DFT results

compound & space group & method & computed band gap indirectness (E_dir − Eg) from the optimally tuned hybrid [eV] \\
\hline
RbLi3TiS4 & R3m & an optimally tuned hybrid (PBE-based, with a spin-orbit correction) & 0.21 \\